Computed values

interface between Pt3Zn and ZnO (10-10); DFT-r2SCAN; interface energy: 1.49 J/m²
Ba on β-Ga2O3(-201); DFT-r2SCAN; interface energy: -3.97 J/m²
LaC2 on 4H-SiC(0001); DFT-r2SCAN; interface energy: 1.76 J/m²
interface between SrVO3 and GaN (000-1); DFT-r2SCAN; interface energy: 0.73 J/m²
interface between C49-TiSi2 and Si (001); DFT-r2SCAN; interface energy: 1.61 J/m²
interface between RhGa and F-terminated diamond (001); DFT-r2SCAN; interface energy: -2.91 J/m²
interface between VRh3 and CdZnTe2 (001); DFT-r2SCAN; interface energy: 0.79 J/m²
interface between YSn3 and AlGaN2 (10-10); DFT-r2SCAN; interface energy: 0.53 J/m²
interface between ScNiSi and InAs (110); DFT-r2SCAN; interface energy: 0.84 J/m²
ScAl3 on AlGaN2(000-1); DFT-r2SCAN; interface energy: -1.19 J/m²
interface between Tm and InP (001); DFT-r2SCAN; interface energy: -3.29 J/m²
interface between TaSi2 and Ga2AsP (001); DFT-r2SCAN; interface energy: 1.64 J/m²